{"formula": "orthorhombic GeSi₃ (010)", "sg": "No. 44", "case": "H-capped slab of thickness 12.8 Å", "xc": "DFT-PBEsol", "EA [eV]": 3.90}
{"formula": "orthorhombic CaSrZr₂O₆", "sg": "No. 38", "xc": "MACE-MPA-0 (machine-learned potential)", "cell volume per atom [Å3/atom]": 14.9}
{"formula": "monoclinic MoTe₂", "sg": "No. 11", "case": "2D slab, thickness 1 layer", "xc": "WC", "remark": "doubtful: it includes the strain energy of another functional's geometry", "formation enthalpy [eV atom⁻¹]": -0.17}
{"formula": "trigonal GaAl₃N₄ (11-20)", "sg": "No. 156", "case": "7.9 Å thin film", "xc": "rSCAN", "ionisation energy [eV]": 5.95}
{"formula": "tetragonal NiS", "sg": "No. 131", "case": "neutral Ni vacancy, 32-atom supercell, S-rich conditions", "xc": "LAK", "remark": "doubtful: it includes the strain energy of another functional's geometry", "defect formation energy [eV]": 1.31}
{"formula": "trigonal Mg₄GeSiO₈", "sg": "No. 156", "xc": "DFT-r2SCAN", "computed largest energy gap near the Fermi level [eV]": 4.491, "computed occupied-unoccupied gap [eV]": 4.491}
{"formula": "Ga3AlP4", "sg": "Amm2", "case": "In substituting for Ga (site 2 of 2), 1 in 12", "xc": "DFT-PBEsol", "remark": "doubtful: it includes the strain energy of another functional's geometry", "substitutional energy [eV]": 0.45}
{"formula": "Co2Si-type Ni₂Ge (010)", "case": "5.7 Å thin film", "xc": "DFT-r2SCAN", "N(E) within ~0.2 eV of EF [states/eV per atom]": 0.632}
{"formula": "tetragonal K₂MgNiF₆", "sg": "No. 123", "xc": "r²SCAN0", "maximum spin magnetic moment on a single atom [Bohr magnetons]": 1.833}
{"formula": "In3GaSe3S", "sg": "P3m1", "xc": "HSE06@PBE", "computed largest energy gap near the Fermi level [eV]": 1.179, "computed occupied-unoccupied gap [eV]": 1.179}
{"formula": "MgCu2-type SrAl2", "sg": "Fd-3m", "xc": "DFT-PBEsol", "remark": "doubtful: the average over energy may be far from the value at the Fermi level itself, and can even change the other way", "N(E) within ~0.4 eV of EF [states/eV per atom]": 0.548}
{"formula": "tetragonal IrRhAl₂", "sg": "No. 123", "xc": "DFT (LDA)", "N(E) within ~0.2 eV of EF [states/eV per atom]": 0.288, "mean Fermi speed [10⁵ m/s]": 4.456}
{"formula": "trigonal Hf₃SSe₂Te₃", "sg": "No. 156", "case": "neutral Se antisite on the S site, relative to the pure elements, supercell of 36 atoms", "xc": "SevenNet-l3i5 (machine-learned potential)", "remark": "doubtful: it includes the strain energy of another functional's geometry", "defect formation energy [eV]": 0.38}
{"formula": "ScBi2SbTe6", "sg": "Cm", "case": "neutral Te vacancy (site 2 of 6), 30-atom cell, from the pure elements", "xc": "PBE+D3(BJ)", "remark": "doubtful", "defect formation energy [eV]": 1.85}
{"formula": "trigonal WMoS₃Se", "sg": "No. 156", "case": "neutral Se antisite on the Mo site, relative to the pure elements, supercell of 24 atoms", "xc": "DFT-PBE", "remark": "doubtful: it includes the strain energy of another functional's geometry", "defect formation energy [eV]": 6.22}
{"formula": "orthorhombic Ba₂ZrTiO₆", "sg": "No. 25", "xc": "SevenNet-0 (machine-learned potential)", "formation enthalpy [eV atom⁻¹]": -3.20}